## a free-standing (001) film of 12 cation layers cut from polar orthorhombic (Pca21) HfO2, polar axis c, with 1 × (F⁻ added on the positive face and O replaced by F on the negative face) per 26 Å² cell
r²SCAN+rVV10 results
remark: not checked against measurements
separation of cation layers 1 and 2 (layer 1 at the face with positive polarization charge): 2.381 Å
separation of cation layers 2 and 3 (layer 1 at the face with positive polarization charge): 2.500 Å
separation of cation layers 3 and 4 (layer 1 at the face with positive polarization charge): 2.506 Å
separation of cation layers 4 and 5 (layer 1 at the face with positive polarization charge): 2.514 Å
separation of cation layers 5 and 6 (layer 1 at the face with positive polarization charge): 2.515 Å
separation of cation layers 6 and 7 (layer 1 at the face with positive polarization charge): 2.516 Å